Within r2SCAN with semicore states, an O atom (bonded to 2 In and 1 Ga at 1.92 to 2.12 Å) in amorphous InGaZnO4 (defect-free, quenched sample 6) (remark: such values missed their lab check; a learned potential made the glass) is found to have a ¹⁷O quadrupole coupling constant (C_Q) of 5.36 MHz.

An O atom (bonded to 4 In; 3.19 Å from the defect) at interstitial H (charge +1; as a hydroxyl; nearest metals Zn at 2.4 Å, Zn at 2.6 Å, Zn at 2.6 Å, In at 2.7 Å and Zn at 2.8 Å) in amorphous In-Zn oxide (In:Zn = 1:2) was studied in LAK on r2SCAN geometries (remark: such values missed their lab check; a learned potential made the glass), where its ¹⁷O quadrupole coupling constant (C_Q) equals -1.85 MHz.

An O atom (bonded to 3 In; 3.13 Å from the defect) at an O vacancy (charge 0; the missing O was bonded to 4 In; nearest metals In at 2.0 Å, In at 2.0 Å, In at 2.4 Å, In at 2.7 Å and In at 4.0 Å) in In2O3 in the amorphous state was studied in r²SCAN (remark: such values missed their lab check; a learned potential made the glass; it may ionize in a larger cell), where its ¹⁷O quadrupole coupling constant (C_Q) equals 2.74 MHz and its asymmetry parameter η of the electric field gradient tensor equals 0.43.

Within HSE06 on r2SCAN geometries, an O atom (bonded to 3 In at 2.03 to 2.20 Å) in amorphous indium gallium zinc oxide with an atomic ratio of In:Ga:Zn = 4:1:1 (defect-free quenched configuration #3) (remark: such values missed their lab check; a learned potential made the glass) is found to have a ¹⁷O quadrupole coupling constant (C_Q) of 5.14 MHz.

An O atom (bonded to 1 In, 1 Ga and 1 Zn at 1.91 to 2.07 Å) in amorphous indium gallium zinc oxide with an atomic ratio of In:Ga:Zn = 2:1:2 (defect-free quenched configuration #1) was studied in LAK on r2SCAN geometries (remark: such values missed their lab check; a learned potential made the glass), where its ¹⁷O quadrupole coupling constant (C_Q) equals 5.16 MHz.

Within LAK on r2SCAN geometries, an O atom (bonded to 3 In and 1 Zn; to 2 In and 2 Zn without the defect; 2.89 Å from the defect) at an O vacancy holding two H (charge +2; as one H on metal and a hydroxyl; the missing O was bonded to 4 In and 1 Zn; nearest metals Zn at 2.0 Å, In at 2.3 Å, In at 2.6 Å, In at 2.7 Å and In at 2.8 Å) in amorphous indium-zinc oxide (5:1 In:Zn) (remark: such values missed their lab check; a learned potential made the glass) is found to have a ¹⁷O quadrupole coupling constant (C_Q) of -2.33 MHz.

An O atom (neighbours Zn at 1.92 Å (which has 4 O), Zn at 1.95 Å (4 O), Zn at 1.96 Å (4 O), Zn at 2.10 Å (3 O); 2.55 Å from the defect) at interstitial H (charge -1; as H on metal; nearest metals Zn at 1.7 Å, Zn at 2.0 Å, Zn at 2.2 Å, Zn at 3.0 Å and Ga at 3.2 Å) in amorphous gallium-zinc oxide (1:5 Ga:Zn) was studied in HSE06 on r2SCAN geometries (remark: such values missed their lab check; a learned potential made the glass; usually not the lowest form at this charge), where its ¹⁷O quadrupole coupling constant (C_Q) equals -2.41 MHz and its asymmetry parameter η of the electric field gradient tensor equals 0.87.

Within LAK on r2SCAN geometries, an O atom (bonded to 3 Ga; 1.70 Å from the defect) at interstitial H (charge -1; as a hydroxyl; nearest metals Ga at 2.5 Å, Ga at 2.6 Å, Ga at 2.6 Å, Ga at 2.6 Å and In at 2.6 Å) in amorphous indium gallium zinc oxide with an atomic ratio of In:Ga:Zn = 1:2:1 (remark: such values missed their lab check; a learned potential made the glass; metals trap two of the electrons, and in HSE06 such forms are almost never as stable as charge +1) is found to have a ¹⁷O quadrupole coupling constant (C_Q) of -3.88 MHz.

Within LAK on r2SCAN geometries, an O atom (bonded to 4 In; 3.42 Å from the defect) at an O vacancy (charge +2; the missing O was bonded to 3 In and 1 Ga; nearest metals In at 2.4 Å, In at 2.4 Å, In at 2.7 Å, Ga at 3.0 Å and Ga at 3.5 Å) in amorphous In-Ga oxide (In:Ga = 3:1) (remark: such values missed their lab check; a learned potential made the glass; includes a lasting rearrangement of the glass) is found to have a ¹⁷O quadrupole coupling constant (C_Q) of -1.97 MHz.

Within LAK on r2SCAN geometries, an O atom (bonded to 1 Ga and 2 Zn; 3.01 Å from the defect) at an O vacancy (charge +2; the missing O was bonded to 1 Ga and 2 Zn; nearest metals Ga at 1.8 Å, Zn at 2.6 Å, Zn at 3.0 Å, Zn at 3.3 Å and Zn at 3.5 Å) in amorphous indium gallium zinc oxide with an atomic ratio of In:Ga:Zn = 1:3:6 (remark: such values missed their lab check; a learned potential made the glass; includes a lasting rearrangement of the glass) is found to have a ¹⁷O quadrupole coupling constant (C_Q) of 4.73 MHz.

Within HSE06 on r2SCAN geometries, an O atom (bonded to 1 In and 3 Zn at 1.96 to 2.32 Å) in amorphous indium-zinc oxide (1:3 In:Zn) (defect-free quenched configuration #3) (remark: such values missed their lab check; a learned potential made the glass) is found to have a ¹⁷O quadrupole coupling constant (C_Q) of -2.58 MHz.

Within LAK on r2SCAN geometries, an O atom (bonded to 3 Ga; 3.06 Å from the defect) at an O vacancy holding two H (charge +2; as one H on metal and a hydroxyl; the missing O was bonded to 3 Ga; nearest metals Ga at 1.6 Å, Ga at 2.0 Å, Ga at 2.3 Å, Zn at 3.1 Å and Ga at 3.2 Å) in amorphous gallium-zinc oxide (2:1 Ga:Zn) (remark: such values missed their lab check; a learned potential made the glass) is found to have a ¹⁷O quadrupole coupling constant (C_Q) of 6.21 MHz.